As₃Na₂Pb₄Rb₂Sb in Cm, no. 8 by r²SCAN -> hole mass (harmonic mean over directions) 0.420 m_e, shear modulus (Hill average) 12.93 GPa, Young's modulus (Hill average) 32.71 GPa, highest zone-centre vibration of the computed cell 179.1 cm⁻¹, energy of mixing from RbNaPb2As2 and RbNaPb2Sb2 in the P3m1 structure 4.026 meV/atom, Poisson's ratio (Hill average) 0.265
Br₆Ca₂Mn in C2/m, no. 12, two-dimensional crystal, 2-layer slab by rVV10 (remark: doubtful) -> hole mass (harmonic mean over directions) 1.038 m_e
germanium diiodide in P6₃mc, no. 186, two-dimensional crystal, layer count 1 by r2SCAN+rVV10 -> hole mass (harmonic mean over directions) 0.787 m_e
Ba₂LaO₈RuSrZn in Amm2, no. 38 by r²SCAN (remark: doubtful) -> hole mass (harmonic mean over directions) 1.987 m_e
HfSnO4 in I41/amd by HSE (remark: doubtful) -> hole mass (harmonic mean over directions) 1.568 m_e
Mo₄S₃Te₅ in Cm, no. 8 by GLLB-SC -> hole mass (harmonic mean over directions) 2.155 m_e
Na2ZrCl6 in R-3, sheet, 1 layer by LDA (remark: doubtful) -> hole mass (harmonic mean over directions) 5.491 m_e
WMo2SSe5 in Cm, sheet, 1 layer by r2SCAN+D3(BJ) -> hole mass (harmonic mean over directions) 0.538 m_e
W2S2SeTe in Cm by GLLB-SC -> hole mass (harmonic mean over directions) 1.027 m_e
BiGaPt₂Zr₂ in I4̄2d, no. 122 by r2SCAN+D3(BJ)-ATM -> hole mass (harmonic mean over directions) 0.456 m_e
HNaSb₂Sr₃ in Immm, no. 71 by r²SCAN -> hole mass (harmonic mean over directions) 0.339 m_e
stannous chloride in C2/m, no. 12, two-dimensional crystal, layer count 1 by r2SCAN+rVV10 -> hole mass (harmonic mean over directions) 2.162 m_e
Al₄As₃GaP₂ in R3m, no. 160 by r2SCAN+SOC -> hole mass (harmonic mean over directions) 0.263 m_e
CdNaPS₄ in I4̄, no. 82 by LDA -> hole mass (harmonic mean over directions) 1.566 m_e
BaSSe in Cc, no. 9 by optB88-vdW (remark: doubtful) -> hole mass (harmonic mean over directions) 1.449 m_e
AsMgPSi in I2₁2₁2₁, no. 24 by HSE -> hole mass (harmonic mean over directions) 0.308 m_e